- In5GaP3Sb3 (P3m1, trigonal), +1.2% strain applied along the [0001] axis: r2SCAN average lateral strain -0.260 %
- TiNbMo2O6 (R3, rhombohedral): r2SCAN average volume per atom 11.1 Å³/atom
- BaIr2Cd5 (Immm, orthorhombic), fixed BaIr2In5 cell: LDA computed E_gap 0.00 eV
- PtPd2Cu9 (P4/mmm, tetragonal), -1% strain applied along the [100] axis: EAM (force field) average volume per atom 12.3 Å³/atom
- TiHf2VO8 (C222, orthorhombic): SOGGA11 (remark: doubtful: it includes the strain energy of another functional's geometry) formation energy per atom -2.77 eV atom⁻¹
- rhombohedral tungsten disulphide: GW (G₀W₀@PBEsol) computed E_gap 1.56 eV; vs experimental value: optical gap = 2.07 eV (3R)
- CrNi6Sn (P4/mmm, tetragonal): mBEEF computed E_gap 0.00 eV
- Ca2SmIr (Cmcm, orthorhombic): r2SCAN+SOC computed E_gap 0.00 eV
- Ti2AgAl3 (P6_3/mmc, hexagonal): HSE06 magnetic moment 0.30 Bohr magnetons per atom
- ZnSnP14 (Pnma, orthorhombic): HSE06 unit cell dimension a 12.99 Å, lattice parameter b 9.793 Å, c 10.69 Å, density ρ 3.017 g/cm^3, mean NN distance 2.237 Å, shortest Zn–neighbor distance in the first coordination shell 2.439 Å
- PSiF7 (P-1, triclinic): LDA average volume per atom 12.2 Å³/atom
- Au2CdGeTe4 (Amm2, orthorhombic): MACE-MPA-0 (machine-learned potential) formation energy per atom -0.14 eV atom⁻¹
- Li2ZnGeS2Se2 (Fmm2, orthorhombic): HSE06 computed E_gap 2.40 eV
- La3Si2 (P4/mbm, tetragonal): LDA density of states within about 0.2 eV of the Fermi energy 1.142 states/eV per atom
- In2MnHf2S6 (C2/m, monoclinic): PBEsol magnetic moment 0.45 Bohr magnetons per atom
- Cd2HgZnS4 (P1, triclinic): LDA (remark: doubtful: it includes the strain energy of another functional's geometry) relative energy vs. the Pm ordering with 62% heteroatomic pairs -2.442 meV atom⁻¹